First-principles data

When the reaction Cu(hfac)(vtms)* → Cu(CF3C(O)CC(CF3)O)(vtms)* + H* on Al-terminated θ-CuAl2(001) precovered with 5.5 CH3 per nm² (1.83 nm² cell, hfac: hexafluoroacetylacetonate, vtms: vinyltrimethylsilane, SiC5H12) is calculated with optB88-vdW//rev-vdW-DF2 (remark: the same calculation in rev-vdW-DF2 missed its lab check on clean surfaces' barriers; the surface itself rearranges; the layer rearranges into a higher form than its reference, and a lower one may exist; it may split as it lands), the forward activation barrier from the adsorbed reactant is 2.20 eV.

We ran r²SCAN+rVV10//rev-vdW-DF2 on the reaction SiH3CH3* → SiH2CH3* + H* on Sc/Si-terminated ScSi(010) (axes c < a < b) (remark: the same calculation in rev-vdW-DF2 missed its lab check) and found that its forward activation barrier from the adsorbed reactant is 0.23 eV and its TS energy vs. gas-phase reactant is -0.94 eV.

We ran optB88-vdW//rev-vdW-DF2 on the decomposition of CH2OH* into HCHO* and H* over the Mo/Si-terminated (110) facet of MoSi2 in its tetragonal phase (remark: the same calculation in rev-vdW-DF2 missed its lab check) and found that its forward activation barrier from the adsorbed reactant is 0.76 eV.

When CH3C(CH3)CH3(ad) → CH3C(CH2)CH3(ad) + H(ad) on β-Mo2N(001) (Mo/N-terminated) is calculated with rev-vdW-DF2 (remark: this method missed its lab check), the forward activation barrier from the adsorbed reactant is 0.36 eV.

We ran r²SCAN+rVV10//rev-vdW-DF2 on the reaction Zn(Me-amd)* → Zn* + Me-amd* on Rh(111) (Me-amd: N,N'-dimethylacetamidinate) (remark: the same calculation in rev-vdW-DF2 missed its lab check; the slab's lower magnetic state isn't used) and found that its forward activation barrier from the adsorbed reactant is 0.07 eV.

When the bond-breaking step that turns adsorbed Ti(NH)F3 into adsorbed Ti(NH)F2 plus fluorine adatom on N/Ti-terminated TiN(100) is calculated with rev-vdW-DF2 (remark: this method missed its lab check), the forward activation barrier from the adsorbed reactant is 1.61 eV.

We ran rev-vdW-DF2 on the bond-breaking step that turns adsorbed CH3CH into adsorbed CH3C plus hydrogen adatom on Co/Si-terminated CoSi(100) (remark: this method missed its lab check) and found that its forward activation barrier from the adsorbed reactant is 0.67 eV.

When the reaction SiBrCH3* → SiCH3* + Br* on Si-terminated C49-TiSi2(021) (axes a < c < b) is calculated with RPBE//rev-vdW-DF2 (remark: the saddle is mainly another motion than the bond's breaking), the forward activation barrier from the adsorbed reactant is 0.45 eV.

We ran RPBE//rev-vdW-DF2 on CH2N(ads) → HCN(ads) + H(ads) on the Mo(321) surface and found that its forward activation barrier from the adsorbed reactant is 0.71 eV.

When the reaction cyclo[CCHCHCHCH]* → cyclo[CCCHCHCH]* + H* on Al-terminated Al3Ti(110) is calculated with RPBE//rev-vdW-DF2, the forward activation barrier from the adsorbed reactant is 1.23 eV.

We ran rev-vdW-DF2 on the decomposition of surface-bound SiH3N(CH3)2 to surface-bound N(CH3)2 and SiH3 on silicon-terminated NiSi2(111) (remark: this method missed its lab check; only an estimate, as no saddle converged) and found that its forward activation barrier from the adsorbed reactant is 0.41 eV and its TS energy vs. gas-phase reactant is -0.52 eV.

We ran RPBE//rev-vdW-DF2 on the bond-breaking step that turns adsorbed SiCl2F into adsorbed SiClF plus chlorine adatom on Ni/Si-terminated NiSi(111) and found that its forward activation barrier from the adsorbed reactant is 0.37 eV.

When the reaction CCHCHCHCCC* → CCHCHCHC* + C2* on Al/Co-terminated CoAl(110) is calculated with rev-vdW-DF2 (remark: this method missed its lab check), the forward activation barrier from the adsorbed reactant is 0.33 eV.

When the elementary step cyclo[C(CH3)CH2CH2CH2CH]* → cyclo[C(CH3)CH2CH2CHCH]* + H* on the Ir(211) surface is calculated with RPBE//rev-vdW-DF2, the forward activation barrier from the adsorbed reactant is 0.31 eV and the TS energy vs. gas-phase reactant is -0.55 eV.

We ran RPBE//rev-vdW-DF2 on O atom transfer from adsorbed WOF2 to the Si-terminated (112) surface of tetragonal WSi2, leaving WF2* and found that its forward activation barrier from the adsorbed reactant is 0.77 eV and its TS energy vs. gas-phase reactant is -1.61 eV.

We ran optB88-vdW//rev-vdW-DF2 on the elementary step SiH4* → SiH3* + H* on the Si-terminated (111) surface of CoSi2 at a preadsorbed Si coverage of 16.1 nm⁻² (1.12 nm² surface supercell) (remark: the same calculation in rev-vdW-DF2 missed its lab check on clean surfaces' barriers) and found that its forward activation barrier from the adsorbed reactant is 0.70 eV, its ETS − E(separately adsorbed products) is 1.59 eV and its TS energy vs. gas-phase reactant is 0.46 eV.

We ran rev-vdW-DF2 on the reaction Ru(cyclo[C(CH(CH2)(CH3))CHCHC(CH3)CHCH])(chd)* → Ru(chd)* + cyclo[C(CH(CH2)(CH3))CHCHC(CH3)CHCH]* on Ru(10-15) (chd: 1,3-cyclohexadiene) (remark: this method missed its lab check; the barrier may be too low, as DFT didn't follow the whole path) and found that its forward activation barrier from the adsorbed reactant is 0.10 eV.

When Ir(CH2CHCH2)(CO) dissociation into Ir(CH2CHCH2) and CO on the Si-terminated (011) surface of IrSi (lattice axes b < a < c) is calculated with r²SCAN+rVV10//rev-vdW-DF2 (remark: the same calculation in rev-vdW-DF2 missed its lab check; the barrier may be too low, as DFT didn't follow the whole path), the forward activation barrier from the adsorbed reactant is 0.89 eV.

We ran rev-vdW-DF2 on the decomposition of surface-bound CH3CH to surface-bound CH3 and CH on aluminum-terminated Al3Ta(110) (remark: this method missed its lab check) and found that its forward activation barrier from the adsorbed reactant is 1.43 eV.

When CH3CH(CH3)OH(ads) → CH3C(CH3)OH(ads) + H(ads) on the W(110) surface is calculated with RPBE//rev-vdW-DF2, the forward activation barrier from the adsorbed reactant is 1.17 eV and the TS energy vs. gas-phase reactant is 0.91 eV.

We ran RPBE//rev-vdW-DF2 on SiCl2N(CH3)2 dissociation into N(CH3)2 and SiCl2 on the Si-terminated (011) surface of PtSi (lattice axes b < a < c) and found that its forward activation barrier from the adsorbed reactant is 0.88 eV.

When the reaction Ti(CH3CH(CH2)CH3)F3* → Ti(CH3C(CH2)CH3)F3* + H* on Al-terminated γ-TiAl(110) is calculated with rev-vdW-DF2 (remark: this method missed its lab check; the barrier may be too low, as DFT didn't follow the whole path), the forward activation barrier from the adsorbed reactant is 0.52 eV.

We ran RPBE//rev-vdW-DF2 on the elementary step CHCHCH* → CHCHC* + H* on the Ni-terminated (100) surface of δ-Ni2Si (axes b < a < c) and found that its forward activation barrier from the adsorbed reactant is 0.79 eV.

When the bond-breaking step that turns adsorbed AlHF into adsorbed AlF plus hydrogen adatom on Al/Rh-terminated RhAl(110) is calculated with rev-vdW-DF2 (remark: this method missed its lab check; a bond is so stretched that an adsorbate may be little more than its pieces), the forward activation barrier from the adsorbed reactant is 0.01 eV.

When SiCl3OC(CH3)(CHC(CH3)(O))_ad → SiCl2OC(CH3)(CHC(CH3)(O))_ad + Cl_ad on RuSi(110) (CsCl prototype, Ru/Si termination) is calculated with rev-vdW-DF2 (remark: this method missed its lab check; a lower, chelated state may have been missed), the forward activation barrier from the adsorbed reactant is 0.65 eV.

When CoH(PF3)(ads) → Co(PF3)(ads) + H(ads) on the Co(0001) surface is calculated with optB88-vdW//rev-vdW-DF2 (remark: the same calculation in rev-vdW-DF2 missed its lab check; a ligand is bound by another atom than usual), the forward activation barrier from the adsorbed reactant is 0.09 eV.

When the bond-breaking step that turns adsorbed CH3CHCHC(CH3)O into adsorbed CH3CCHC(CH3)O plus hydrogen adatom on Al/Ir-terminated IrAl(110) is calculated with optB88-vdW//rev-vdW-DF2 (remark: the same calculation in rev-vdW-DF2 missed its lab check), the forward activation barrier from the adsorbed reactant is 0.93 eV and the TS energy vs. gas-phase reactant is -0.94 eV.

When SiI3N(CH3)2_ads → SiI2N(CH3)2_ads + I_ads on silicon-terminated TaSi2(10-12) is calculated with rev-vdW-DF2 (remark: this method missed its lab check), the forward activation barrier from the adsorbed reactant is 0.09 eV and the TS energy vs. gas-phase reactant is -0.86 eV.